With transition-state theory on r2SCAN+rVV10, we obtain for bis(ethylcyclopentadienyl)ruthenium adsorbed on a full inhibitor layer of aniline (bound by aniline + OH* → C6H6N* + H2O; 4.5 per nm²) on amorphous Al2O3 with 7.2 OH per 100 Å² of surface (1.11 nm² supercell, gas pressure 10 Pa) (remark: not checked against measurements; one patch of a glass that a learned potential made; the slab has a lower form; with estimated vibrations) a log10 of the equilibrium fractional coverage by the intact molecule, ignoring reactions (250 °C) of -8.6.
With r2SCAN+rVV10, we obtain for a rearranged form of bare C54-TiSi2(001), after adsorbing 3.8 H per nm² (A = 1.57 nm² per surface cell) (remark: from a provisional projection) a mean ICOHP of the intact back bonds to Si, Ti before the modification (surface Ti bonded to 1 H of the added atoms) of -1.97 eV and a mean ICOHP of the intact back bonds to Si, Ti after the modification (surface Ti bonded to 1 H of the added atoms) of -1.85 eV.
With r2SCAN+rVV10, we obtain for NH3 on GaN(0001) where there are three Cl to every four outermost Ga atoms (coverage 0.95 × 10¹⁴ cm⁻², molecular state) (remark: distant slab atoms move, so it may depend on the cell's size; the slab has an unscreened polarization field; at best metastable, as a reacted form is lower in r2SCAN+rVV10) a net Bader charge on the adsorbate of 0.13 e and a vacuum level shift on adsorption of -0.14 eV.
Calculations on germanium replacing carbon at the intrinsic stacking fault on the (111) plane in cubic SiC (space group #216) (charge q = 0, vs. the same site in the bulk crystal) with PBEsol on rescaled r2SCAN geometries (VASP) (remark: not checked against measurements) yield a site energy (0.3 Å from the fault's middle towards the anion face, in hexagonal stacking) of -0.039 eV and a site energy (2.2 Å from the fault's middle towards the cation face, in hexagonal stacking) of -0.024 eV.
Calculations on Ni grown pseudomorphically on the clean TaC(100) surface with r2SCAN+rVV10 yield a biaxial misfit strain (positive if stretched) (against its own fcc (100)) of 28.5 % and a biaxial misfit strain (positive if stretched) (against bcc (100) at the same volume per atom) of 14.5 %.
With binary-encounter-Bethe (BEB) theory on Hartree-Fock orbitals with an ωB97M-V threshold, we obtain for gaseous SiCl2(OEt) (name: dichloro(ethoxo)silicon) (remark: not checked against measurements) a peak total electron-impact ionization cross section of 15.1 Å² and an electron energy at the peak of the ionization cross section of 76 eV.
Calculations on orthorhombic Sr3In11 intermetallic (space group #71) (r²SCAN geometry, a < b < c setting) with LAK + Boltzmann transport with a constant mean free path (remark: the same calculation in r2SCAN missed its lab check; a component's sign depends on the scattering that is assumed) yield an ordinary weak-field Hall coefficient at 295 K (negative if electron-like) (field along a) of 1.78 ×10⁻¹⁰ m³/C, an ordinary weak-field Hall coefficient at 295 K (negative if electron-like) (field along b) of 3.75 ×10⁻¹⁰ m³/C, an ordinary weak-field Hall coefficient at 295 K (negative if electron-like) (field along c) of -2.47 ×10⁻¹⁰ m³/C and an ordinary weak-field Hall coefficient at 295 K (negative if electron-like) (averaged over directions) of 1.02 ×10⁻¹⁰ m³/C.
With r2SCAN, we obtain for a free-standing 1.15 nm thick (111) film of Al (space group Fm-3m) (5 atomic layers, with 7.3 O atoms/nm² adsorbed in an ordered layer on the top face, 300 K, current along [10-1]) (remark: not checked against measurements) a ballistic conductance per width (Fermi level shifted by -0.2 eV) of 12.1 G₀/nm, a ballistic conductance per width (Fermi level shifted by -0.1 eV) of 12.8 G₀/nm, a ballistic conductance per width (Fermi level shifted by +0.1 eV) of 13.1 G₀/nm and a ballistic conductance per width (Fermi level shifted by +0.2 eV) of 13.5 G₀/nm.
Calculations on the reaction O-H* + HfCp(OMe)3 → O-Hf(OMe)3* + CpH (HfCp(OMe)3 = (cyclopentadienyl)trimethoxohafnium) on amorphous SiO2 with 4.1 OH per 100 Å² of surface (1.45 nm² supercell, gas pressure 10 Pa) with transition-state theory on r2SCAN+rVV10 (remark: this method missed its lab check on sticking probabilities; one patch of a glass that a learned potential made; the adsorbed and transition states count from slightly different forms of the surface; the reference surface relaxed to a lower form; the slab has a lower form; with estimated vibrations) yield a log10 of the net rate per site in s⁻¹, ignoring competing reactions (150 °C) of -1.3, a log10 of the net rate per site in s⁻¹, ignoring competing reactions (250 °C) of -2.1, a log10 of the net rate per site in s⁻¹, ignoring competing reactions (350 °C) of -2.7 and a log10 of the net rate per site in s⁻¹, ignoring competing reactions (450 °C) of -3.1.
Calculations on additional O adatom on Ru(0001) already carrying 5.9 O atoms/nm² (lateral cell area: 1.02 nm²) with r2SCAN+rVV10//rev-vdW-DF2 (remark: the same calculation in rev-vdW-DF2 missed its lab check on clean surfaces) yield a formation energy (against H2O(g) and H2(g)) of 0.02 eV and a change in adsorption energy from the clean surface (positive if weaker) of 0.74 eV.
Calculations on La3Ta2N6 (space group I4/mmm) (r2SCAN structure) with r2SCAN + spin-orbit coupling + Boltzmann transport with a constant mean free path (remark: not checked against measurements) yield a transverse orbital magnetoresistance Δρ/ρ (averaged over three axes, with field times mean free path at 100 T nm) of 1.1 %, a transverse orbital magnetoresistance Δρ/ρ (averaged over three axes, with field times mean free path at 1000 T nm) of 47 %, a longitudinal orbital magnetoresistance Δρ/ρ (averaged over three axes, with field times mean free path at 100 T nm) of 0.35 % and a longitudinal orbital magnetoresistance Δρ/ρ (averaged over three axes, with field times mean free path at 1000 T nm) of 7.0 %.
Calculations on a Zn atom (bonded to 4 O; to 5 O without the defect; 2.60 Å from the defect) at interstitial H (charge -1; as a hydroxyl; nearest metals Ga at 2.3 Å, In at 2.4 Å, Ga at 2.6 Å, Zn at 2.6 Å and In at 2.6 Å) in amorphous mixed oxide of indium, gallium and zinc in the atomic proportions 1:2:1 with r2SCAN (remark: not checked against measurements; a learned potential made the glass; metals trap two of the electrons, and in HSE06 such forms are almost never as stable as charge +1; includes a lasting rearrangement of the glass; without the cell's charged background, about 0.2 eV higher per unit of positive charge; with the core hole its sign may differ) yield an initial-state Zn 1s binding-energy shift (relative to its element's mean in the defect-free film) of 0.39 eV and an initial-state Zn 1s binding-energy shift (relative to the same atom without the defect) of 0.37 eV.
With DD-RSH-CAM, we obtain for an As dopant on an O site in sinoite (Si2ON2) a distance from the As atom to its nearest neighbour, Si (charge 0) of 2.25 Å, a displacement of the As atom from the lattice site (charge 0) of 1.05 Å, a distance from the As atom to its nearest neighbour, Si (charge -1) of 2.18 Å and a displacement of the As atom from the lattice site (charge -1) of 1.05 Å.
Calculations on the gas-phase dissociative ionization e⁻ + PtMe3(OH) → PtMe3⁺ + OH + 2 e⁻ with B2GP-PLYP-D3(BJ)//ωB97X-D3(BJ) (remark: not checked against measurements) yield a thermochemical threshold energy at 0 K of 9.57 eV.
With CCSD(T)//ωB97X-D3(BJ), we obtain for the gas-phase dissociative ionization e⁻ + InH(OMe)2 → In(OMe)2 + H⁺ + 2 e⁻ (remark: not checked against measurements) a thermochemical threshold energy at 0 K of 16.52 eV.
With HSE06 on r2SCAN+rVV10 geometries, we obtain for tetragonal (P42/nmc) Hf0.5Zr0.5O2 with Mg on 3.12% of the cation sites and compensating vacancies on 1.56% of the O sites (clamped to the polar phase's (001) plane at 0% biaxial strain, in its own lowest orientation, one quasi-random Zr16Hf15MgO63 cell) (remark: the same calculation in r2SCAN+rVV10 missed its lab check) an energy relative to the polar Pca21 film of 44.0 meV per formula unit.
With r2SCAN-D4/SMD//B3LYP-D4, we obtain for the aqueous reaction S(O)2(OH)(OOH) + Si(OH)3(CH2SiH3) → H2SO4 + Si(OH)3(OCH2SiH3) (undissociated molecules at 1 mol/L in pure water, no explicit solvent) (remark: checked against only a few measurements) a Gibbs energy of reaction at 25 °C of -318.1 kJ/mol.
Calculations on wz-GaN with a cation-site Sc concentration of 50% ((0001) film, in-plane biaxial strain -1%, a single quasi-random Ga24Sc24N48 configuration) with PBEsol (remark: not checked against measurements) yield a static permittivity perpendicular to c (at fixed strain) of 11.55 and a static permittivity along c (at fixed strain) of 15.19.
With r2SCAN+rVV10, we obtain for Co/Mo(100) (single adatom) (remark: this method missed its lab check on barriers; functionals disagree on its spin; the slab's magnetism may be an artefact) a hopping diffusion barrier in the easiest direction of 0.938 eV, a hopping diffusion barrier in the second easiest direction of 1.052 eV and a barrier for exchange with a surface atom of 1.211 eV.
Calculations on orthorhombic CaRhIn4 intermetallic (space group #51) (r2SCAN-optimized geometry with lattice parameters b < c < a) with r2SCAN + spin-orbit coupling + Boltzmann transport with a constant relaxation time (remark: the same calculation in r2SCAN missed its lab check on Hall coefficients for a constant mean free path) yield an ordinary weak-field Hall coefficient at 295 K (negative if electron-like) (field along a) of 7.96 ×10⁻¹⁰ m³/C, an ordinary weak-field Hall coefficient at 295 K (negative if electron-like) (field along b) of 13.4 ×10⁻¹⁰ m³/C, an ordinary weak-field Hall coefficient at 295 K (negative if electron-like) (field along c) of 8.10 ×10⁻¹⁰ m³/C and an ordinary weak-field Hall coefficient at 295 K (negative if electron-like) (averaged over directions) of 9.81 ×10⁻¹⁰ m³/C.
Calculations on a Ga atom (bonded to 6 O at 1.85 to 2.10 Å) in amorphous In-Ga mixed oxide with a molar In-to-Ga ratio of 1:5 (defect-free, melt-quenched sample 1) with LAK on r2SCAN geometries (remark: such values missed their lab check; a learned potential made the glass) yield a quadrupole coupling C_Q of ⁷¹Ga of -19.0 MHz.
With optB88-vdW//rev-vdW-DF2, we obtain for the reaction Ni(dmap)2(g) + 3 SiH2I2(g) → NiSi2(s) + CH3N(CH3)CH2C(CH3)O(g) + CH3CHCH2(g) + CH3NCH2(g) + SiI2(g) + H2(g) + H2O(g) + 4 HI(g) (dmap: 1-dimethylamino-2-propoxide) (remark: this method missed its lab check, putting depositions too far uphill) an electronic reaction energy of 4.49 eV, a reaction free energy with each gas at 1 bar (200 °C) of -0.62 eV, a reaction free energy with each gas at 1 bar (300 °C) of -1.57 eV and a reaction free energy with each gas at 1 bar (400 °C) of -2.52 eV.
Calculations on the reaction Al(CH3CH(CH2)CH3)2(CH3O)* → Al(CH3CH(CH2)CH3)2* + CH3O* on Al-terminated Al3Ta(110) with optB88-vdW//rev-vdW-DF2 (remark: the same calculation in rev-vdW-DF2 missed its lab check; a bond is so stretched that an adsorbate may be little more than its pieces) yield an activation barrier from the adsorbed reactant of 0.84 eV.
Calculations on a Si dangling bond (backed by two Si and one O) near the interface of HfO2/SiO2 on Si(001) (0.5 Å into the Si from interface 4, the lower (001) face of Si against SiO2, total charge 0, reaction: Si-H → bare Si + H on a nearby anion) with HISS (remark: one path at one site in one model; the same calculation in HSE06 missed its lab check) yield a forward barrier of 2.93 eV.